DFT results

crystal; symmetry; case; experiment; method; remark; result
cubic Laves phase LaPt2; -; -; -; GGA-PBEsol; -; lowest optical phonon frequency at Γ (imaginary shown as negative) 59.21 1/cm
MgB2Se2S2; Cm; -; -; DFT-LDA; -; CBM effective mass 0.53 m0
ordered Sc0.25Ga0.25Al0.5N; Cmmm; biaxial ε_∥ = -1%, (100) plane; -; GGA-PBEsol; without LO-TO splitting; highest phonon wavenumber at q = 0 (without LO–TO splitting) 751 1/cm
ZrGeO4; Cmmm; -2.25% uniaxial strain parallel to [100]; -; GGA-PBEsol; -; theoretical minimum direct energy gap 1.452 eV
Co3InN; Pm-3m; -; -; rMS-RPBEl; -; magnetization M 0.64 μB per atom
Y2ZnAl6; C2/m; -; -; PET-MAD-S 1.6 (machine-learned potential); -; cell volume per atom 19.0 Å³/atom
Ga2AlN3; I-4m2; external pressure of 2.5 GPa; -; G0W0+BSE; -; index of refraction at 589 nm (excitons included) 2.265
C54-TiSi2; -; biaxial ε_∥ = -3.6%, (001) plane; unstrained TiSi2 (face-centred orthorhombic, Fddd): band gap = 0 eV (a metal, no gap); GGA-PBEsol; -; theoretical E_gap 0.00 eV
AuCuSb; F-43m; -; -; rSCAN; -; "DOS near E_F (about ±0.2 eV) 0.334 states/eV per atom; mean Fermi speed 9.635 10⁵ m/s"
W2CSi; Pmm2; -; -; DFT-LDA; -; "DOS near E_F (about ±0.2 eV) 0.493 states/eV per atom; mean Fermi speed 3.480 10⁵ m/s"
Ca3ZnO4; Cmmm; -; -; GGA-PBEsol; -; "lowest optical phonon frequency at Γ (imaginary shown as negative) -31.63 1/cm; average high-frequency dielectric constant 4.251; isotropically averaged refractive index n(λ → ∞) 2.062"
InBPSb; P21/m; -; -; r2SCAN meta-GGA; doubtful: it relaxed to a cell whose proportions differ from the given one's by over 8%; cell volume per atom 22.4 Å³/atom
SrThCl6; R-3; [11-20], [0001] shear strain component = +2.25%; -; HSE06 hybrid DFT; doubtful: the k-points may have missed a band edge, or a crossing of bands; theoretical minimum direct energy gap 6.682 eV
Nb3Cr; Immm; -; -; HSE06 hybrid DFT; -; "DOS near E_F (about ±0.2 eV) 0.693 states/eV per atom; mean Fermi speed 4.712 10⁵ m/s"
AlTaO4; P2/c; -; -; MS0; -; heat of formation -3.10 eV atom⁻¹
L12 TiPd3; -; biaxial ε_∥ = +2%, (001) plane; -; GGA-PBEsol; without LO-TO splitting; highest phonon wavenumber at q = 0 (without LO–TO splitting) 217 1/cm
Sr2PtAuN; P4/mmm; -; -; DFT-LDA; -; theoretical E_gap 0.00 eV
LuScO3; P21/m; -; -; HSE06 hybrid DFT; -; theoretical E_gap 5.71 eV
BaCa2O3; Immm; -; -; GGA-PBEsol; -; "lowest optical phonon frequency at Γ (imaginary shown as negative) -107.9 1/cm; average high-frequency dielectric constant 4.064; isotropically averaged refractive index n(λ → ∞) 2.016"
Rb2SnCd2Te4; C2/m; -; -; r2SCAN meta-GGA; doubtful; direction-averaged hole mass m_h (harmonic mean) 0.719 m0
GdTaO4; P2/c; -; -; HSE06 hybrid DFT; without LO-TO splitting; highest phonon wavenumber at q = 0 (without LO–TO splitting) 820 1/cm
GaBNAs; P-6m2; biaxial ε_∥ = -2%, (0001) plane; -; r²SCAN+D3(BJ); -; cell volume per atom 15.5 Å³/atom
TiAs2O6F2; P-3; -; -; r²SCAN+D3(BJ); doubtful; direction-averaged hole mass m_h (harmonic mean) 4.725 m0
PbSi7C8; P-4m2; -; -; GGA-PBEsol; without LO-TO splitting; highest phonon wavenumber at q = 0 (without LO–TO splitting) 903 1/cm